Simulation summary

When an O atom (of a hydroxyl; neighbours Zn at 1.95 Å (which has 4 O), In at 2.11 Å (6 O), In at 2.41 Å (6 O); H at 0.979 Å; 0.98 Å from the defect) at interstitial H (charge +1; as a hydroxyl; nearest metals Zn at 2.3 Å, Zn at 2.5 Å, In at 2.5 Å, In at 2.6 Å and In at 2.8 Å) in amorphous InGaZnO4 (1 eV broadening, energy scale calibrated to ZnO's measured peak) is calculated with r2SCAN with half a core hole (remark: such values missed their lab check; a learned potential made the glass), the onset of the O K-edge absorption (where the cross-section reaches 0.25 Mb) is 533.56 eV, the centroid of the O K-edge absorption (over 528 to 548 eV) is 540.28 eV, the peak energy of the O K-edge absorption (1st of 3 peaks) is 536.8 eV, the peak energy of the O K-edge absorption (2nd of 3 peaks) is 540.0 eV and the peak energy of the O K-edge absorption (3rd of 3 peaks) is 542.9 eV.